Computed values

AlSnZr<sub>6</sub> (space group P-6m2) by MS-B86bl -> near-Fermi-level density of states (DOS, window half-width ≈ 0.2 eV) 0.648 states/eV per atom
cubic perovskite BaSiO3 (space group Pm-3m) by GGA-PBEsol -> atomic volume 10.8 Å^3/atom